{"formula": "orthorhombic ordered Cd0.5Zn0.5Se", "sg": "Pmc21", "case": "(010) slab, 7.2 Å film", "xc": "PBEsol+U", "remark": "doubtful: it includes the strain energy of another functional's geometry", "surface energy γ [J/m2]": 0.33}
{"formula": "tetragonal ordered Ba0.5Sr0.5Cl2", "sg": "P4/mmm", "xc": "hybrid DFT (HSE06)", "remark": "doubtful: it includes the strain energy of another functional's geometry", "formation energy referenced to the Fm-3m phases of SrCl2 and BaCl2 [meV atom⁻¹]": 7.753}
{"formula": "LiAgCl2", "sg": "R3m", "case": "(11-20) surface, 6.0 Å film", "xc": "hybrid DFT (HSE06)", "VBM depth below vacuum [eV]": 7.44}
{"formula": "monoclinic ordered Ge1.5Sn0.5SiN4", "sg": "Pm", "xc": "DFT (r2SCAN)", "remark": "doubtful: it includes the strain energy of another functional's geometry", "formation enthalpy [eV/atom]": -0.39}